crystal; functional; remark; activation energy including any defect formation (along [1-10]) [eV]; activation energy including any defect formation (along [33-2]) [eV]; activation energy in the easiest direction minus the bulk's [eV]; activation energy in the easiest direction minus the bulk's, plus the segregation energy [eV]
Cu diffusion along the Σ11 (113)[1-10] symmetric tilt grain boundary in fcc Ir; DFT-PBEsol; the same calculation in r2SCAN missed its lab check; 2.98; 4.06; -1.38; -1.61